Q: What does r2SCAN meta-GGA give for LaYIn₄ (#44)?
A: The nearest neighbours (In–In) is 2.89 Å, the nearest neighbours (Y–In) is 3.34 Å and the nearest neighbours (La–In) is 3.41 Å.

Task: estimate the r2SCAN+rVV10 result for BaScSb (#129).
Answer: sizes of spin moments (with spin-orbit coupling, Ba) 0.21 μB, sizes of spin moments (with spin-orbit coupling, Sc) 0.78 μB and net spin moment (with spin-orbit coupling) 1.95 μB per formula unit

Task: estimate the r2SCAN + spin-orbit coupling result for ZrCo₄Ga (#216).
Answer: orbital moments (spins along a, Zr) -0.014 μB and orbital moments (spins along a, Co) 0.082 μB

Q: What does HSE06 hybrid DFT give for Fr₃Na₂F₅ (#139)?
A: The calculated band gap is 6.54 eV.

Q: What does r2SCAN meta-GGA give for ScWMn₄ (#216)?
A: The permittivity at 633 nm (ε1) is 4.8 and the permittivity at 633 nm (ε2) is 26.

Q: What does r2SCAN+U give for CoPdO₄ (#14)?
A: The site moments (Co) is 0.28 μB and the site moments (Pd) is 0.10 μB.

Q: What does r2SCAN meta-GGA give for RuSi₄P₄ (#1)?
A: The mean Bader charge (Ru) is -0.39 e, the mean Bader charge (Si) is 1.62 e and the mean Bader charge (P) is -1.52 e.

Q: What does r2SCAN+rVV10 give for V3WTe7Se (R3m)?
A: The magnetisation is 0.039 T and the spin polarisation at Fermi level is 66 %.

Q: What does r2SCAN meta-GGA give for SrPuV₂O₈ (#119)?
A: The net moment is 0.33 μB/atom.

Q: What does r2SCAN meta-GGA give for CoIrGaAl (#99)?
A: The absorption of a small sphere in water (400 to 700 nm) is 16 μm²/μm³ and the absorption of a small sphere in water (700 to 1350 nm) is 7.1 μm²/μm³.

Task: estimate the r2SCAN meta-GGA result for Zr₂Co₂Al (#127).
Answer: states at the Fermi level 0.79 per eV per atom

Task: estimate the r2SCAN meta-GGA result for Ca₂Ru₂Si₂C (#12) (remark: metallic, and in good metals electrons carry most of the heat).
Answer: bulk over shear modulus 1.58, longitudinal sound speed 6.11 km/s, transverse sound speed 3.58 km/s, mean sound speed 3.97 km/s, Debye temperature 457 K and minimum lattice thermal conductivity 1.1 W/(m K)

Q: What does r2SCAN meta-GGA give for CaYSi4 (Immm)?
A: The volume is 19.8 Å³/atom.

Q: What does r2SCAN+U give for Zn₂FeWO₆ (#1)?
A: The electrons per atom (filled shells, Zn 3d) is 9.9, the band centre from the valence band top (filled shells, Zn 3d) is -6.01 eV, the electrons per atom (filled shells, Fe 3d) is 6.1, the band centre from the valence band top (filled shells, Fe 3d) is -3.35 eV, the electrons per atom (filled shells, W 5d) is 3.0 and the band centre from the valence band top (filled shells, W 5d) is -6.06 eV.

Task: estimate the r2SCAN+rVV10 result for La8NSe4S3 (R-3m).
Answer: field gradient Vzz (N) 0.19 ×10²¹ V/m², field gradient's asymmetry (N) 0.00, quadrupole coupling size (N) 0.094 MHz, highest NQR line (N) 0.070 MHz, field gradient Vzz (S) 0.36 ×10²¹ V/m² and field gradient's asymmetry (S) 0.57

Task: estimate the r2SCAN meta-GGA result for V₆GeP (#200).
Answer: elastic constant (C11) 368 GPa, elastic constant (C12) 132 GPa and elastic constant (C44) 102 GPa